crystal  system  theory  remark  quadrupole coupling C_Q of ⁶⁷Zn [MHz]
amorphous InGaZnO4  Zn atom (bonded to 4 O; 2.61 Å from the defect) at interstitial H (charge +1; as a hydroxyl; nearest metals Ga at 2.5 Å, Zn at 2.5 Å, Zn at 2.5 Å, Zn at 2.6 Å and Ga at 3.0 Å)  LAK on r2SCAN geometries  such values missed their lab check; a learned potential made the glass  30.7